DFT results

Calculations on cyclo[CH$_2$CH$_2$CHCHCH] on the Al/Cu-terminated θ-CuAl$_2$(101) surface with optB88-vdW//rev-vdW-DF2 (remark: the same calculation in rev-vdW-DF2 missed its lab check) yield a formation energy referenced to gas-phase CH$_4$ and H$_2$ of 4.64 eV. Calculations on CH2CCHCC adsorbed on Al-terminated NiAl(100) with rev-vdW-DF2 (remark: this method missed its lab check) yield a formation energy referenced to gas-phase CH$_4$ and H$_2$ of 5.76 eV. With r²SCAN+rVV10//rev-vdW-DF2, we obtain for SiH$_3$ adsorbed on the Si-terminated (111) face of C54-type TiSi$_2$ after preadsorption of 5.9 I atoms per nm² (slab cell with a surface area of 1.36 nm²) (remark: the same calculation in rev-vdW-DF2 missed its lab check on clean surfaces; the surface itself rearranges; the layer has a lower arrangement that the search missed) a formation energy referenced to gas-phase SiH$_4$ and H$_2$ of -0.34 eV and an E$_{ads}$ − E$_{ads}$(clean surface), positive if weaker of 0.09 eV. Calculations on adsorbed atomic Mo on Si-terminated Mo$_3$Si(110) precovered with 5.9 × 10¹⁴ F atoms/cm² (slab cell with a surface area of 1.35 nm²) with r²SCAN+rVV10//rev-vdW-DF2 (remark: the same calculation in rev-vdW-DF2 missed its lab check on clean surfaces) yield a formation energy relative to Mo(s) of 1.31 eV and an E$_{ads}$ − E$_{ads}$(clean surface), positive if weaker of 0.05 eV. Calculations on HCOO adsorbed on CO-precovered Ru(10$\bar{1}$5) with 8.9 CO per nm² (slab cell with a surface area of 1.35 nm²) with RPBE//rev-vdW-DF2 (remark: the same calculation in rev-vdW-DF2 missed its lab check on clean surfaces; the search may have missed a lower arrangement of the layer) yield a formation energy referenced to gas-phase H$_2$O, CH$_4$ and H$_2$ of 2.40 eV and an E$_{ads}$ − E$_{ads}$(clean surface), positive if weaker of 1.60 eV. Calculations on Ta(CH$_3$O)(NH$_2$) adsorbed on the N-terminated (10$\bar{1}$1) surface of ε-TaN with RPBE//rev-vdW-DF2 (remark: the same calculation in rev-vdW-DF2 missed its lab check) yield a formation energy w.r.t. Ta(s) + CH$_4$(g) + H$_2$O(g) + NH$_3$(g) + H$_2$(g) of -0.89 eV. With HSE06, we obtain for interstitial H near the interface of amorphous La2O3 on amorphous SiO2 (4.0 Å into the amorphous La2O3 from interface 1, bonded to 1 La + 1 O at charge +1, bonded to 3 La at charge -1, Fermi level at the VBM of amorphous La2O3, against H2 molecules) (remark: one site in one model; not checked against measurements) a formation energy, charge state +1 of -3.35 eV. Calculations on C atom on the mixed Al/Co-terminated CoAl(110) surface bearing 6.6 CO/nm² (slab cell with a surface area of 0.91 nm²) with RPBE//rev-vdW-DF2 (remark: the same calculation in rev-vdW-DF2 missed its lab check on clean surfaces; the layer rearranges into a higher form than its reference, and a lower one may exist) yield a formation energy referenced to gas-phase CH$_4$ and H$_2$ of 2.63 eV and an E$_{ads}$ − E$_{ads}$(clean surface), positive if weaker of 0.68 eV. Calculations on Ga on Hf's site near the interface of amorphous HfO2 on amorphous In3GaZn2O8 (1.9 Å into the amorphous HfO2 from interface 1, at a site bonded to 8 O, Fermi level at the VBM of amorphous In3GaZn2O8, against α-Ga and hcp Hf) with HISS (remark: one site in one model; includes a wider rearrangement of the stack; not converged with the cell's size; a hybrid's energy for a metal is a doubtful reference; not checked against measurements) yield a formation energy, charge state +1 of 5.25 eV. Calculations on cyclo[CH(SiCl$_2$)CHCHCHCH]* on Si/Ti-terminated Ti$_5$Si$_3$(0001) with rev-vdW-DF2 (remark: this method missed its lab check; the program warned about an electronic state; some starts fell apart, so it may be short-lived) yield a formation energy (gas-phase reference states: HCl, SiH$_4$, CH$_4$, H$_2$) of 1.12 eV. With r²SCAN, we obtain for a Si vacancy near the interface of a ZrO$_2$/SiO$_2$ stack on Si(001) (7.2 Å inside the Si at interface 1, the upper (001) face against SiO$_2$, a site bonded to 4 Si, Fermi level at Si VBM, with Si as reservoir) (remark: one site in one model; the defect moves or rebonds away from this site; not checked against measurements) a formation energy, charge state -1 of 4.32 eV. Calculations on interstitially incorporated O close to where the SiO$_2$ film meets the 4H-SiC(1$\bar{1}$00) substrate (5.5 Å into the 4H-SiC from interface 2, bonded to 1 C + 1 Si at charge 0, bonded to 4 Si at charge -2, Fermi level at the VBM of 4H-SiC, against O2 molecules) with HSE06 (remark: one site in one model; not checked against measurements) yield a formation energy, charge state 0 of 1.23 eV and a formation energy, charge state -1 of 4.71 eV. With r²SCAN+rVV10//rev-vdW-DF2, we obtain for SiH3 adsorbed on Si-terminated tetragonal MoSi2(112) precovered with 5.6 I per nm² (1.24 nm² cell) (remark: the same calculation in rev-vdW-DF2 missed its lab check on clean surfaces; the surface itself rearranges; the search may have missed a lower arrangement of the layer) a formation energy referenced to gas-phase SiH$_4$ and H$_2$ of -0.14 eV and an E$_{ads}$ − E$_{ads}$(clean surface), positive if weaker of 0.71 eV. With optB88-vdW//rev-vdW-DF2, we obtain for SiHCl$_2$ on iPr-dad-precovered Ni/Si-terminated NiSi(111) (0.6 iPr-dad/nm²) (1.54 nm² cell, iPr-dad: 1,4-diisopropyl-1,4-diazabutadiene) (remark: the same calculation in rev-vdW-DF2 missed its lab check on clean surfaces) a formation energy referenced to gas-phase HCl, SiH$_4$ and H$_2$ of -2.95 eV. Calculations on CCHNH$_2$ on Co/Si-terminated CoSi$_2$(110) with rev-vdW-DF2 (remark: this method missed its lab check) yield a formation energy referenced to gas-phase CH$_4$, NH$_3$ and H$_2$ of 2.47 eV. With r²SCAN+rVV10//rev-vdW-DF2, we obtain for HCO adsorbed on F-precovered Rh(111) with 9.9 F atoms per nm² (slab cell with a surface area of 1.01 nm²) (remark: the same calculation in rev-vdW-DF2 missed its lab check on clean surfaces; the slab's lower magnetic state isn't used) a formation energy referenced to gas-phase CH$_4$, H$_2$O and H$_2$ of 1.53 eV.